First-principles data

According to transition-state theory on rev-vdW-DF2//r2SCAN+rVV10, the reaction O-H* + HfCl4 → O-HfCl3* + HCl at a full inhibitor layer of ethanol (bound by EtOH + OH* → C2H5O* + H2O; 5.4 per nm²) on a-Al₂O₃ slab with 7.2 surface OH per nm² (at a gas pressure of 10 Pa, in a 1.11 nm² simulation cell) (remark: not checked against measurements; one patch of a glass that a learned potential made; the slab has a lower form; with estimated vibrations) has a log10 of the net turnover frequency in s⁻¹ at 150 °C, neglecting competing reactions of -4.7, a log10 of the net turnover frequency in s⁻¹ at 250 °C, neglecting competing reactions of -3.9 and a log10 of the net turnover frequency in s⁻¹ at 350 °C, neglecting competing reactions of -3.2.
According to transition-state theory on optB88-vdW//r2SCAN+rVV10, the reaction Ru(PhEt)(Et-chd) → Ru(PhEt)* + Et-chd (Ru(PhEt)(Et-chd) = (1-ethyl-1,4-cyclohexadiene)(ethylbenzene)ruthenium) at a full inhibitor layer of butylphosphonic acid (bound by BuPO3H2 + OH* → PC4H10O3* + H2O; 3.4 per nm²) on amorphous SiO2 with 4.1 OH per nm² (1.45 nm² cell, gas at 10 Pa) (remark: not checked against measurements; a spectator ligand has slipped on or left its metal; from a constrained structure, not a true saddle; one patch of a glass that a learned potential made; the constraint may raise the top; the slab has a lower form; the true top may be higher; with estimated vibrations) has a log10 of the net turnover frequency in s⁻¹ at 150 °C, neglecting competing reactions of -38.5, a log10 of the net turnover frequency in s⁻¹ at 250 °C, neglecting competing reactions of -31.6 and a log10 of the net turnover frequency in s⁻¹ at 350 °C, neglecting competing reactions of -26.8.